Simulation summary

1. orthorhombic lanthanum tantalate, N incorporated on the O sublattice (NO) (site 1 of 4), with 12.5% nitrogen: DFT-r2SCAN total magnetic moment per cell 1 Bohr magnetons, largest local spin magnetic moment μ_spin 0.544 Bohr magnetons
2. GeSi3O8 [Immm], Ag substituting for Si (site 1 of 2), 1 in 9: PBE+D3 (remark: doubtful) total magnetic moment per cell 0.333 Bohr magnetons, largest local spin magnetic moment μ_spin 0.124 Bohr magnetons
3. delafossite copper indium oxide, Co incorporated on the Cu sublattice (CoCu), site fraction 1/7: DFT-r2SCAN total magnetic moment per cell 2.074 Bohr magnetons, largest local spin magnetic moment μ_spin 2.061 Bohr magnetons
4. spinel cadmium chromite, Al incorporated on the Cd sublattice (AlCd), site fraction 1/4: DFT-r2SCAN total magnetic moment per cell 24.96 Bohr magnetons, largest local spin magnetic moment μ_spin 3.033 Bohr magnetons
5. AlInMgO₄ [R3m], neutral Mg-on-Al antisite defect (MgAl), 28-atom host supercell: PBE+D3 total magnetic moment per cell 1 Bohr magnetons, largest local spin magnetic moment μ_spin 0.151 Bohr magnetons
6. Zn2HfGeO6 [R3], Nb substituting for Ge, 1 in 4: rSCAN total magnetic moment per cell 0.926 Bohr magnetons, largest local spin magnetic moment μ_spin 0.760 Bohr magnetons
7. cubic Ca₃PCl₃, Ge incorporated on the P sublattice (GeP), site fraction 1/4: DFT-PBE total magnetic moment per cell 0.997 Bohr magnetons, largest local spin magnetic moment μ_spin 0.249 Bohr magnetons
8. MnO (manganese(II) oxide) [R-3m], neutral O vacancy (VO), 28-atom host supercell: vdW-DF total magnetic moment per cell 0.000 Bohr magnetons, largest local spin magnetic moment μ_spin 4.374 Bohr magnetons
9. Ga₂Te₂S [Cc], neutral Ga vacancy (VGa) (next to 1 S and 3 Te), 40-atom host supercell: DFT-PBE (remark: doubtful: the moment doesn't fit the electron count, so bands are partly filled on this k-mesh) total magnetic moment per cell 0.787 Bohr magnetons, largest local spin magnetic moment μ_spin 0.103 Bohr magnetons
10. W3MoSe8 [Imm2], In substituting for W (site 2 of 2), 1 in 6: DFT-PBE (remark: doubtful) total magnetic moment per cell 0.000 Bohr magnetons, largest local spin magnetic moment μ_spin 0.000 Bohr magnetons
11. Ga₃In₂As₃Sb₂ [Cm], neutral As vacancy (VAs) (site 3 of 3), 30-atom host supercell: DFT-PBEsol (remark: doubtful: the moment doesn't fit the electron count, so bands are partly filled on this k-mesh) total magnetic moment per cell 0.562 Bohr magnetons, largest local spin magnetic moment μ_spin 0.045 Bohr magnetons
12. TiLi₅P₃ [P-1], neutral Li-on-Ti antisite defect (LiTi), 36-atom host supercell: DFT-PBEsol (remark: doubtful) total magnetic moment per cell 0.080 Bohr magnetons, largest local spin magnetic moment μ_spin 0.032 Bohr magnetons
13. calcite-type indium borate, neutral B vacancy (VB), 40-atom host supercell: DFT-PBE total magnetic moment per cell 3 Bohr magnetons, largest local spin magnetic moment μ_spin 0.820 Bohr magnetons
14. sinoite (disilicon dinitride oxide), neutral Si vacancy (VSi), 30-atom host supercell: r2SCAN+D4 total magnetic moment per cell 4 Bohr magnetons, largest local spin magnetic moment μ_spin 0.638 Bohr magnetons
15. SnGeO4 [Cmmm], neutral F interstitial, 24-atom cell: DFT-PBEsol total magnetic moment per cell 1 Bohr magnetons, largest local spin magnetic moment μ_spin 0.573 Bohr magnetons
16. In3AlNP3 [Amm2], neutral In vacancy (next to 1 N), 32-atom cell: DFT-PBE total magnetic moment per cell 1.022 Bohr magnetons, largest local spin magnetic moment μ_spin 0.387 Bohr magnetons
17. TiNi₂MnO₆ [R3], Co incorporated on the Ni sublattice (CoNi) (site 1 of 2), site fraction 1/8: DFT-PBEsol (remark: doubtful) total magnetic moment per cell 4.999 Bohr magnetons
18. alpha-calcium fluoride, In incorporated on the Ca sublattice (InCa), site fraction 1/8: DFT-r2SCAN (remark: doubtful) total magnetic moment per cell 1 Bohr magnetons, largest local spin magnetic moment μ_spin 0.286 Bohr magnetons
19. MgCdTe₂ [P3m1], Sb incorporated on the Te sublattice (SbTe) (next to 3 Cd and 1 Mg), +1.6% biaxial strain in the (0001) plane, 1/18 doping: DFT-PBEsol (remark: doubtful) total magnetic moment per cell 0.235 Bohr magnetons, largest local spin magnetic moment μ_spin 0.040 Bohr magnetons
20. α-cristobalite silica, Ga incorporated on the Si sublattice (GaSi), site fraction 1/8: DFT (LDA) (remark: doubtful) total magnetic moment per cell 0.998 Bohr magnetons
21. VGaSr₂O₆ [Fm-3m], neutral Ga vacancy (Vac_Ga), 40-atom host supercell: DFT-PBEsol (remark: doubtful: the moment doesn't fit the electron count, so bands are partly filled on this k-mesh) total magnetic moment per cell 2.334 Bohr magnetons, largest local spin magnetic moment μ_spin 0.222 Bohr magnetons
22. BiLiCl₆ [R-3], Ni incorporated on the Li sublattice (NiLi), site fraction 1/4: DFT-PBEsol total magnetic moment per cell 1.073 Bohr magnetons, largest local spin magnetic moment μ_spin 0.767 Bohr magnetons
23. SnSi4C5 [P3m1], neutral C interstitial, 30-atom cell: PBE+D3 total magnetic moment per cell 2 Bohr magnetons, largest local spin magnetic moment μ_spin 0.578 Bohr magnetons
24. ZnTlY₃P₄ [P-43m], Pb incorporated on the Tl sublattice (PbTl), site fraction 1/4: HSEsol (remark: doubtful) total magnetic moment per cell 1 Bohr magnetons